Simulation summary

r2SCAN run on Zr3S4 in Cmmm finished: net spin moment = 0.0 μB/atom
HSE06 run on CuRuO4 in Cmmm, #65 finished: net spin moment = 0.0 μB/atom
r2SCAN run on Na2CdSiO4 in Pc, #7 finished: net spin moment = 0.0 μB/atom
r2SCAN run on LaAgNb2O7 in P4/mmm, #123 finished: net spin moment = 0.0 μB/atom
r2SCAN run on Cu3MgFe2O8 in R-3m, #166 finished: net spin moment = 0.4 μB/atom
r2SCAN run on BiRu2O6 in P-31m finished: net spin moment = 0.0 μB/atom
r2SCAN run on Gd2Fe2CP2 in C2/m, #12 finished: net spin moment = 0.0 μB/atom
r2SCAN+rVV10 run on SrBe2N2 in I4/mcm, #140 finished: net spin moment = 0.0 μB/atom
r2SCAN run on LaCu2Sn2 in P4/nmm finished: net spin moment = 0.0 μB/atom
r2SCAN+rVV10 run on CuAu2VTe4 in P-42m, #111 finished: net spin moment = 0.0 μB/atom
r2SCAN run on stannite Cu2CdSnS4 in I-42m, #121 finished: net spin moment = 0.0 μB/atom
r2SCAN run on CaPdBi in Pnma finished: net spin moment = 0.0 μB/atom